DFT results

tetragonal Mg$_{2}$Rh$_{2}$Si (P4/mbm), neutral carbon interstitial (C$_{i}$), 40 atoms per supercell, pure elements as reference | BEEF-vdW (remark: doubtful: it includes the strain energy of another functional's geometry) | ΔE$_{f}$: 1.58 eV
hexagonal Ba$_{3}$As$_{2}$P (P$\bar{6}$2m), neutral antisite phosphorus on the arsenic sublattice (P$_{As}$), 36 atoms per supercell, pure elements as reference | HSE06 hybrid DFT (remark: doubtful: it includes the strain energy of another functional's geometry) | ΔE$_{f}$: 0.25 eV
monoclinic Hf$_{8}$CN$_{7}$ (P2/m), neutral nitrogen interstitial (N$_{i}$), 32 atoms per supercell, pure elements as reference | PET-OMat-S (machine-learned potential) | ΔE$_{f}$: 2.29 eV
orthorhombic SnGeSi$_{6}$ (Pmm2), neutral silicon vacancy (V$_{Si}$) (site 3 of 6), 32 atoms per supercell, pure elements as reference | HSE06 hybrid DFT (remark: doubtful: it includes the strain energy of another functional's geometry) | ΔE$_{f}$: 2.26 eV
trigonal Cd$_{2}$HgTe$_{3}$ (P3m1), neutral mercury vacancy (V$_{Hg}$) (site 1 of 2), 36 atoms per supercell, pure elements as reference | PBEsol+D3(BJ) (remark: doubtful: it includes the strain energy of another functional's geometry) | ΔE$_{f}$: 2.17 eV
VPt4Pd2 (C2/m), neutral V-on-Pt antisite (next to 3 Pd, 8 Pt and 1 V), 28-atom cell, from the pure elements | r2SCAN+SOC (remark: doubtful: it includes the strain energy of another functional's geometry) | ΔE$_{f}$: -1.11 eV
trigonal ScInAl$_{2}$N$_{4}$ (P3m1), neutral nitrogen vacancy (V$_{N}$) (next to 3 Al and 1 In), 32 atoms per supercell, pure elements as reference | TPSS (remark: doubtful: it includes the strain energy of another functional's geometry) | ΔE$_{f}$: 4.09 eV
monoclinic InGa$_{2}$Al$_{3}$Sb$_{6}$ (Pm), neutral gallium vacancy (V$_{Ga}$) (site 1 of 2), 48 atoms per supercell, pure elements as reference | AM05 (remark: doubtful: it includes the strain energy of another functional's geometry) | ΔE$_{f}$: 2.13 eV